{"formula": "PtIr₂La₆", "sg": "P3̄1m", "case": "iridium-193 Mössbauer spectra", "xc": "DFT (r2SCAN)", "iridium quadrupole splitting Δ [mm/s]": -0.44, "EFG V_zz (Ir) [×10²¹ V/m²]": -2.82, "EFG asymmetry parameter η at the Ir site": 0.00}
{"formula": "Ba6Au2Ga", "sg": "Fmmm", "xc": "r2SCAN+rVV10", "density of states at the Fermi level [per eV per atom]": 0.73}
{"formula": "SrMo3O6(PO4)2", "sg": "P21/m", "case": "at 600 K", "xc": "r2SCAN+U", "median v_g (heat carriers, highest-κ direction) [km s⁻¹]": 1.9, "median relaxation time of heat-carrying phonons along the highest-κ direction [ps]": 1.6}
{"formula": "Cs₂AgC₂O₆", "sg": "C2/m", "xc": "r2SCAN shifted to the HSE06 gap", "refractive index n (λ = 589 nm)": 1.57}